First-principles data

When triclinic NaCuZr$_2$F$_{11}$ in P-1, No. 2 is calculated with r²SCAN, the vibrational contribution to the free energy at 50 K is 50 meV/atom, the vibrational contribution to the free energy at 100 K is 47 meV/atom, the vibrational contribution to the free energy at 200 K is 33 meV/atom, the vibrational contribution to the free energy at 298 K is 10 meV/atom, the vibrational contribution to the free energy at 600 K is -99 meV/atom and the vibrational contribution to the free energy at 1000 K is -300 meV/atom.

We ran r²SCAN on cubic Er$_4$Rh$_7$Sb$_6$ in Im-3m, No. 229 and found that its vibrational contribution to the free energy at 50 K is 24 meV/atom, its vibrational contribution to the free energy at 100 K is 18 meV/atom, its vibrational contribution to the free energy at 200 K is -5 meV/atom, its vibrational contribution to the free energy at 298 K is -40 meV/atom, its vibrational contribution to the free energy at 600 K is -192 meV/atom and its vibrational contribution to the free energy at 1000 K is -453 meV/atom.

When tetragonal Y$_2$AgZnAs$_2$O$_2$ in P-4m2, No. 115 is calculated with r²SCAN, the vibrational contribution to the free energy at 50 K is 38 meV/atom, the vibrational contribution to the free energy at 100 K is 34 meV/atom, the vibrational contribution to the free energy at 200 K is 15 meV/atom, the vibrational contribution to the free energy at 298 K is -14 meV/atom, the vibrational contribution to the free energy at 600 K is -144 meV/atom and the vibrational contribution to the free energy at 1000 K is -375 meV/atom.

We ran r2SCAN+rVV10 on rhombohedral C$_8$H$_{24}$O$_{12}$Si$_8$ in R-3, No. 148 and found that its vibrational contribution to the free energy at 50 K is 190 meV/atom, its vibrational contribution to the free energy at 100 K is 189 meV/atom, its vibrational contribution to the free energy at 200 K is 182 meV/atom, its vibrational contribution to the free energy at 298 K is 171 meV/atom, its vibrational contribution to the free energy at 600 K is 115 meV/atom and its vibrational contribution to the free energy at 1000 K is 1 meV/atom.

When tetragonal Ba$_{10}$Bi$_4$O$_3$ in I4/mmm, No. 139 is calculated with r2SCAN+rVV10, the vibrational contribution to the free energy at 50 K is 17 meV/atom, the vibrational contribution to the free energy at 100 K is 8 meV/atom, the vibrational contribution to the free energy at 200 K is -25 meV/atom, the vibrational contribution to the free energy at 298 K is -70 meV/atom, the vibrational contribution to the free energy at 600 K is -250 meV/atom and the vibrational contribution to the free energy at 1000 K is -550 meV/atom.

We ran r²SCAN on rhombohedral SrCaF$_4$ in R-3m, No. 166 and found that its vibrational contribution to the free energy at 50 K is 44 meV/atom, its vibrational contribution to the free energy at 100 K is 42 meV/atom, its vibrational contribution to the free energy at 200 K is 30 meV/atom, its vibrational contribution to the free energy at 298 K is 8 meV/atom, its vibrational contribution to the free energy at 600 K is -99 meV/atom and its vibrational contribution to the free energy at 1000 K is -300 meV/atom.

When K3MnH5 in I4/mcm is calculated with r²SCAN, the vibrational contribution to the free energy at 50 K is 83 meV/atom, the vibrational contribution to the free energy at 100 K is 80 meV/atom, the vibrational contribution to the free energy at 200 K is 66 meV/atom, the vibrational contribution to the free energy at 298 K is 44 meV/atom, the vibrational contribution to the free energy at 600 K is -55 meV/atom and the vibrational contribution to the free energy at 1000 K is -238 meV/atom.

When triclinic ZnIn$_2$Se$_3$S in P1, No. 1 is calculated with r2SCAN+rVV10, the vibrational contribution to the free energy at 50 K is 28 meV/atom, the vibrational contribution to the free energy at 100 K is 23 meV/atom, the vibrational contribution to the free energy at 200 K is 0.0 meV/atom, the vibrational contribution to the free energy at 298 K is -33 meV/atom, the vibrational contribution to the free energy at 600 K is -179 meV/atom and the vibrational contribution to the free energy at 1000 K is -432 meV/atom.

We ran r2SCAN+rVV10 on trigonal RbNaPb$_2$As$_2$ in P3m1, No. 156 and found that its vibrational contribution to the free energy at 50 K is 17 meV/atom, its vibrational contribution to the free energy at 100 K is 9 meV/atom, its vibrational contribution to the free energy at 200 K is -23 meV/atom, its vibrational contribution to the free energy at 298 K is -67 meV/atom, its vibrational contribution to the free energy at 600 K is -244 meV/atom and its vibrational contribution to the free energy at 1000 K is -540 meV/atom.

When tetragonal Rb$_3$MnCl$_5$ in I4/mcm, No. 140 is calculated with r2SCAN+U+rVV10, the vibrational contribution to the free energy at 50 K is 20 meV/atom, the vibrational contribution to the free energy at 100 K is 12 meV/atom, the vibrational contribution to the free energy at 200 K is -17 meV/atom, the vibrational contribution to the free energy at 298 K is -58 meV/atom, the vibrational contribution to the free energy at 600 K is -228 meV/atom and the vibrational contribution to the free energy at 1000 K is -513 meV/atom.

We ran r²SCAN on orthorhombic caesium permanganate in Pnma, No. 62 and found that its vibrational contribution to the free energy at 50 K is 67 meV/atom, its vibrational contribution to the free energy at 100 K is 62 meV/atom, its vibrational contribution to the free energy at 200 K is 43 meV/atom, its vibrational contribution to the free energy at 298 K is 16 meV/atom, its vibrational contribution to the free energy at 600 K is -102 meV/atom and its vibrational contribution to the free energy at 1000 K is -313 meV/atom.

We ran r2SCAN+rVV10 on trigonal Cr$_2$Se$_3$S in P3m1, No. 156 and found that its vibrational contribution to the free energy at 50 K is 38 meV/atom, its vibrational contribution to the free energy at 100 K is 36 meV/atom, its vibrational contribution to the free energy at 200 K is 21 meV/atom, its vibrational contribution to the free energy at 298 K is -5 meV/atom, its vibrational contribution to the free energy at 600 K is -124 meV/atom and its vibrational contribution to the free energy at 1000 K is -340 meV/atom.

We ran r2SCAN+rVV10 on Mg3HgSe4 in Pmn21 and found that its vibrational contribution to the free energy at 50 K is 30 meV/atom, its vibrational contribution to the free energy at 100 K is 25 meV/atom, its vibrational contribution to the free energy at 200 K is 2 meV/atom, its vibrational contribution to the free energy at 298 K is -31 meV/atom, its vibrational contribution to the free energy at 600 K is -175 meV/atom and its vibrational contribution to the free energy at 1000 K is -425 meV/atom.

We ran r²SCAN on trigonal CaPdAsO$_6$ in P312, No. 149 and found that its vibrational contribution to the free energy at 50 K is 71 meV/atom, its vibrational contribution to the free energy at 100 K is 70 meV/atom, its vibrational contribution to the free energy at 200 K is 62 meV/atom, its vibrational contribution to the free energy at 298 K is 48 meV/atom, its vibrational contribution to the free energy at 600 K is -32 meV/atom and its vibrational contribution to the free energy at 1000 K is -193 meV/atom.

We ran r²SCAN on orthorhombic Tl$_2$SnO$_3$ in Pnma, No. 62 and found that its vibrational contribution to the free energy at 50 K is 44 meV/atom, its vibrational contribution to the free energy at 100 K is 39 meV/atom, its vibrational contribution to the free energy at 200 K is 20 meV/atom, its vibrational contribution to the free energy at 298 K is -9 meV/atom, its vibrational contribution to the free energy at 600 K is -136 meV/atom and its vibrational contribution to the free energy at 1000 K is -363 meV/atom.

We ran r²SCAN on monoclinic ZnBeSe$_2$ in Cm, No. 8 and found that its vibrational contribution to the free energy at 50 K is 43 meV/atom, its vibrational contribution to the free energy at 100 K is 40 meV/atom, its vibrational contribution to the free energy at 200 K is 24 meV/atom, its vibrational contribution to the free energy at 298 K is -1 meV/atom, its vibrational contribution to the free energy at 600 K is -119 meV/atom and its vibrational contribution to the free energy at 1000 K is -334 meV/atom.